ReF₅ in C2/c by r2SCAN+rVV10 → electron effective mass 18.00 m_e